crystal & symmetry & system & functional & theoretical energy band gap [eV] \\
\hline
TlInS & #63 & under biaxial strain of -2.4% in the (001) plane & optB88-vdW & 0.0 \\